According to GGA-PBEsol, the (100) surface of PdNiGe2 in Pmn21 (3.5 Å film) has a mean nearest-neighbour distance of 2.439 Å, a film thickness (nucleus to nucleus) of 2.685 Å and a smallest interatomic separation of 2.439 Å.

At the GGA-PBEsol level, MoN(11-20) in P6_3/mmc, no. 194 (film 7.1 angstroms in thickness) shows a mean nearest-neighbour distance of 2.086 Å, a film thickness (nucleus to nucleus) of 5.547 Å and a smallest interatomic separation of 2.031 Å.

According to DFT-LDA, 2H-GaSb(11-20) (film 10.7 angstroms in thickness) has a mean nearest-neighbour distance of 2.599 Å, a film thickness (nucleus to nucleus) of 8.958 Å and a smallest interatomic separation of 2.575 Å.

According to GGA-PBEsol, Au2In3Sn(10-11) in R-3m, no. 166 (film 8.0 angstroms in thickness) has a mean nearest-neighbour distance of 2.780 Å, a film thickness (nucleus to nucleus) of 7.487 Å and a smallest interatomic separation of 2.677 Å.

According to GGA-PBEsol, SnS2(001) in Fd-3m, no. 227 (film 10.4 angstroms in thickness) has a mean nearest-neighbour distance of 2.521 Å, a film thickness (nucleus to nucleus) of 8.250 Å and a smallest interatomic separation of 2.463 Å.

According to GGA-PBE, HfWO4(100) in Pmn2_1, no. 31 (film 7.6 angstroms in thickness) has a mean nearest-neighbour distance of 1.968 Å, a film thickness (nucleus to nucleus) of 6.323 Å and a smallest interatomic separation of 1.873 Å.

At the GGA-PBEsol level, C49 HfGe2(010) (film 7.4 angstroms in thickness) shows a mean nearest-neighbour distance of 2.708 Å, a film thickness (nucleus to nucleus) of 5.457 Å and a smallest interatomic separation of 2.667 Å.

According to GGA-PBE, CuGaSSe(11-20) in P3m1, no. 156 (film 7.9 angstroms in thickness) has a mean nearest-neighbour distance of 2.333 Å, a film thickness (nucleus to nucleus) of 6.900 Å and a smallest interatomic separation of 2.283 Å.

According to GGA-PBE, the (11-20) surface of B2NP in P3m1 (4.3 Å film) has a mean nearest-neighbour distance of 1.600 Å, a film thickness (nucleus to nucleus) of 3.542 Å and a smallest interatomic separation of 1.437 Å.

According to GGA-PBEsol, W2CO(11-20) in P3m1, no. 156 (film 7.3 angstroms in thickness) has a mean nearest-neighbour distance of 2.012 Å, a film thickness (nucleus to nucleus) of 6.458 Å and a smallest interatomic separation of 1.924 Å.

At the r²SCAN level, the (101) surface of BaCu2As2 in I4/mmm (7.9 Å film) shows a mean nearest-neighbour distance of 2.559 Å, a film thickness (nucleus to nucleus) of 6.650 Å and a smallest interatomic separation of 2.330 Å.

At the rev-vdW-DF2 level, a two-dimensional structure of CrNbSe4 in P2/m, no. 10 (1 monolayer) shows a mean nearest-neighbour distance of 2.516 Å, a thickness between the outermost atoms of 3.264 Å, a length of lattice vector a of 3.461 Å and a lattice parameter b of 5.887 Å.

At the GGA-PBEsol level, ordered Sc0.5In0.5N(001) in I4_1/amd, no. 141 (film 4.5 angstroms in thickness) shows a mean nearest-neighbour distance of 2.192 Å, a film thickness (nucleus to nucleus) of 2.385 Å and a smallest interatomic separation of 2.091 Å.

According to GGA-PBEsol, AlBN2(010) in Cm, no. 8 (film 8.2 angstroms in thickness) has a mean nearest-neighbour distance of 1.566 Å, a film thickness (nucleus to nucleus) of 7.015 Å and a smallest interatomic separation of 1.438 Å.

At the GGA-PBE level, HfNiSi2(100) in Pmn2_1, no. 31 (film 5.8 angstroms in thickness) shows a mean nearest-neighbour distance of 2.452 Å, a film thickness (nucleus to nucleus) of 4.173 Å and a smallest interatomic separation of 2.316 Å.

At the GGA-PBEsol level, the (11-20) surface of TiNiSi4 in R-3m (9.1 Å film) shows a mean nearest-neighbour distance of 2.326 Å, a film thickness (nucleus to nucleus) of 7.381 Å and a smallest interatomic separation of 2.255 Å.